formula, space group, method, density of electronic states at ε_F [per eV per atom]
cubic MgZrPtZn, "F-43m, cubic", r2SCAN, 0.46
hexagonal Zr3IrPtAuZn3, "P-6, hexagonal", r2SCAN, 0.47
tetragonal La4Mg3Pd, "P4/mmm, tetragonal", r2SCAN, 0.87
rhombohedral AuBi2Te, "R-3m, rhombohedral", r2SCAN+rVV10, 0.54
cubic MnRuRhSn, "F-43m, cubic", r2SCAN, 0.52
monoclinic Cr5O8, "C2/m, monoclinic", r2SCAN+U, 0.42
NiPd4AlP, P4/mmm, r2SCAN, 0.14
tetragonal Ca2RhIr3Si4, "P-4m2, tetragonal", r2SCAN, 0.42
Zr3Cu2Zn, P4/mmm, r2SCAN, 0.70
monoclinic Ta6Nb2Au, "C2/m, monoclinic", r2SCAN, 0.79
SrLa2Ir, R-3m, r2SCAN, 0.79
rhombohedral Ti2RhN, "R-3m, rhombohedral", r2SCAN, 0.86